DFT results

r2SCAN meta-GGA predicts that CuPt-ordered GaP0.5As0.5(11-20) (11.8 Å film) has a γ_surf of 0.79 J/m².